With collision theory for hard spheres 5 Å across, we obtain for the gas-phase reaction MoOCl4 + Si(OSiH3)3 → MoOCl3 + SiCl(OSiH3)3 (second reactant: a molecular model of an E′ centre, which is a threefold Si with an unpaired electron; surface modeled: silica) (remark: not checked against measurements; no saddle was found, and the real rate may be far lower) a log10 of an upper limit on the rate constant (cm³ molecule⁻¹ s⁻¹) at 100 °C in the high-pressure limit of -9.7, a log10 of an upper limit on the rate constant (cm³ molecule⁻¹ s⁻¹) at 200 °C in the high-pressure limit of -9.6, a log10 of an upper limit on the rate constant (cm³ molecule⁻¹ s⁻¹) at 300 °C in the high-pressure limit of -9.6 and a log10 of an upper limit on the rate constant (cm³ molecule⁻¹ s⁻¹) at 400 °C in the high-pressure limit of -9.5.

Calculations on the exchange reaction TiF₄(g) + AlH(CH₃)₂(g) → TiHF₃(g) + Al(CH₃)₂F(g) with collision-limit rate theory on r2SCAN-D4//ωB97X-D3(BJ) (remark: not checked against measurements; no saddle was found, and the real rate may be far lower) yield a log10 of an upper limit on the rate constant (cm³ molecule⁻¹ s⁻¹) at 100 °C in the high-pressure limit of -10.4, a log10 of an upper limit on the rate constant (cm³ molecule⁻¹ s⁻¹) at 200 °C in the high-pressure limit of -10.1, a log10 of an upper limit on the rate constant (cm³ molecule⁻¹ s⁻¹) at 300 °C in the high-pressure limit of -9.9 and a log10 of an upper limit on the rate constant (cm³ molecule⁻¹ s⁻¹) at 400 °C in the high-pressure limit of -9.7.

Calculations on the bimolecular gas-phase insertion step SiCl₂ + GaF₃ → Ga(SiCl₂F)F₂ with collision theory for hard spheres 5 Å across (remark: not checked against measurements; no saddle was found, and the real rate may be far lower; may be far slower at low pressure) yield a log10 of an upper limit on the rate constant (cm³ molecule⁻¹ s⁻¹) at 100 °C in the high-pressure limit of -9.5, a log10 of an upper limit on the rate constant (cm³ molecule⁻¹ s⁻¹) at 200 °C in the high-pressure limit of -9.5, a log10 of an upper limit on the rate constant (cm³ molecule⁻¹ s⁻¹) at 300 °C in the high-pressure limit of -9.4 and a log10 of an upper limit on the rate constant (cm³ molecule⁻¹ s⁻¹) at 400 °C in the high-pressure limit of -9.4.

With collision theory for hard spheres 5 Å across, we obtain for the gas-phase abstraction Pt(MeCp)(CH3)3 + OH → Pt(MeCp)(CH2)(CH3)2 + H2O (remark: not checked against measurements; no saddle was found, and the real rate may be far lower) a log10 of an upper limit on the rate constant (cm³ molecule⁻¹ s⁻¹) at 100 °C in the high-pressure limit of -9.3, a log10 of an upper limit on the rate constant (cm³ molecule⁻¹ s⁻¹) at 200 °C in the high-pressure limit of -9.2, a log10 of an upper limit on the rate constant (cm³ molecule⁻¹ s⁻¹) at 300 °C in the high-pressure limit of -9.2 and a log10 of an upper limit on the rate constant (cm³ molecule⁻¹ s⁻¹) at 400 °C in the high-pressure limit of -9.1.

Calculations on the gas-phase ligand exchange Al(CH3)2Cl + AlI3 → Al(CH3)2I + AlClI2 with collision-limit rate theory on PBE0-D3(BJ)//ωB97X-D3(BJ) (remark: not checked against measurements; no saddle was found, and the real rate may be far lower) yield a log10 of an upper limit on the rate constant (cm³ molecule⁻¹ s⁻¹) at 100 °C in the high-pressure limit of -9.9, a log10 of an upper limit on the rate constant (cm³ molecule⁻¹ s⁻¹) at 200 °C in the high-pressure limit of -9.8, a log10 of an upper limit on the rate constant (cm³ molecule⁻¹ s⁻¹) at 300 °C in the high-pressure limit of -9.7 and a log10 of an upper limit on the rate constant (cm³ molecule⁻¹ s⁻¹) at 400 °C in the high-pressure limit of -9.6.

Calculations on the gas-phase protolysis CuCl + H2O2 → Cu(OOH) + HCl with collision-limit rate theory on r2SCAN-D4//ωB97X-D3(BJ) (remark: the same calculation in ωB97M-V missed its lab check on rates; no saddle was found, and the real rate may be far lower) yield a log10 of an upper limit on the rate constant (cm³ molecule⁻¹ s⁻¹) at 100 °C in the high-pressure limit of -22.6, a log10 of an upper limit on the rate constant (cm³ molecule⁻¹ s⁻¹) at 200 °C in the high-pressure limit of -19.7, a log10 of an upper limit on the rate constant (cm³ molecule⁻¹ s⁻¹) at 300 °C in the high-pressure limit of -17.7 and a log10 of an upper limit on the rate constant (cm³ molecule⁻¹ s⁻¹) at 400 °C in the high-pressure limit of -16.4.

Calculations on InCl₃ + CH₃OH → In(CH₃O)Cl₂ + HCl (gas-phase protonolysis) with collision-limit rate theory on PBE0-D3(BJ)//ωB97X-D3(BJ) (remark: the same calculation in ωB97M-V missed its lab check on rates; no saddle was found, and the real rate may be far lower) yield a log10 of an upper limit on the rate constant (cm³ molecule⁻¹ s⁻¹) at 100 °C in the high-pressure limit of -21.0, a log10 of an upper limit on the rate constant (cm³ molecule⁻¹ s⁻¹) at 200 °C in the high-pressure limit of -18.5, a log10 of an upper limit on the rate constant (cm³ molecule⁻¹ s⁻¹) at 300 °C in the high-pressure limit of -16.9 and a log10 of an upper limit on the rate constant (cm³ molecule⁻¹ s⁻¹) at 400 °C in the high-pressure limit of -15.7.

With collision-limit rate theory on PW6B95-D3(BJ)//ωB97X-D3(BJ), we obtain for the gas-phase protolysis Co(tmeda)Cl2 + CH3OH → Co(tmeda)(CH3O)Cl + HCl (tmeda: tetramethylethylenediamine) (remark: the same calculation in ωB97M-V missed its lab check on rates; no saddle was found, and the real rate may be far lower) a log10 of an upper limit on the rate constant (cm³ molecule⁻¹ s⁻¹) at 100 °C in the high-pressure limit of -23.4, a log10 of an upper limit on the rate constant (cm³ molecule⁻¹ s⁻¹) at 200 °C in the high-pressure limit of -20.5, a log10 of an upper limit on the rate constant (cm³ molecule⁻¹ s⁻¹) at 300 °C in the high-pressure limit of -18.7 and a log10 of an upper limit on the rate constant (cm³ molecule⁻¹ s⁻¹) at 400 °C in the high-pressure limit of -17.3.